Calculations on Sc-site Hf in monoclinic ScAl<sub>7</sub>N<sub>8</sub> (Cm, monoclinic) (alloy with an ordered atomic arrangement) with r²SCAN yield a distance from the Hf atom to its nearest neighbour, N (charge 0) of 2.03 Å and a displacement of the Hf atom from the lattice site (charge 0) of 0.14 Å.